DFT results

BLYP run on TaGe2 (space group P6222), (0001) surface plane, 11.2 Å slab finished: E_vac − E_F = 4.0 eV